Formula  Space group  Case  Theory  Remark  Result
one V atom on free-standing monolayer h-BN with a six-atom hole (one ring)  -  where it lands  r2SCAN+rVV10  -  Bader charge on the V atom 1.21 e; local magnetic moment on the V atom from Hirshfeld partitioning 2.61 Bohr magnetons; M_tot 3 Bohr magnetons; nearest-neighbor V–N distance 2.03 Å; nearest-neighbor V–B distance 2.29 Å
V interstitial in a-WN  -  inserted into the largest voids, then relaxed, average over sites  r²SCAN  a learned potential made the glass  Bader effective charge of V at the easiest hop's saddle, positive for electron loss 1.48 e; volume of the Bader basin of V at the easiest hop's saddle 9.5 Å³; magnetic moment of V at the saddle point of the lowest-barrier hop 0.9 Bohr magnetons; NN distance of V (saddle point, lowest-barrier hop) 1.90 Å
SiC  F-43m  V on Si's site at the intrinsic stacking fault on (111), q = +1  r2SCAN (VASP)  -  Q_Bader(V), site nearest the fault plane 1.7 e; d_min(V–C) at the site closest to the fault plane 1.916 Å; distance of the V atom from its nominal position when occupying the site nearest the fault plane 0.03 Å; net atomic charge of V from Bader analysis, far from the fault 1.7 e; shortest nearest-neighbour distance d(V–C) at a site remote from the fault 1.921 Å; V off-site displacement (far from the fault plane) 0.00 Å
single V atom on freestanding graphene with a four-atom vacancy (one C atom and its three neighbours missing)  -  at the relaxed adatom position  r2SCAN+rVV10  -  Bader charge on the V atom 1.37 e; local magnetic moment on the V atom from Hirshfeld partitioning 2.05 Bohr magnetons; M_tot 1 Bohr magnetons; nearest-neighbor V–C distance 1.97 Å